Simulation summary

Calculations on the (11-20) surface of Mn2Fe5Co (P3m1) (4.9 Å film) with GGA-PBEsol (remark: doubtful: the cells may differ in a second way, such as a distortion that only some of them made, so their differences needn't come from the stated change) yield a density of states within about 0.2 eV of the Fermi level of 1.254 states/eV per atom, a spin polarisation near the Fermi level of -17.25 % and a largest spin moment on one atom of 2.920 μB.

With GGA-PBEsol, we obtain for a (100) film of Pt3Ni (about 8 Å thick, with V for the outermost Ni) a calculated band gap of 0.0 eV.

With r²SCAN, we obtain for monoclinic TiPtCu₂ (P2₁/m, #11) a formation energy of -0.5 eV/atom.

With rev-vdW-DF2, we obtain for a (100) slab of orthorhombic Sc₂S₂Se (Immm, #71) (t_film = 14.9 Å) (remark: doubtful: it includes the strain energy of another functional's geometry) a surface energy of 1.1 J/m2.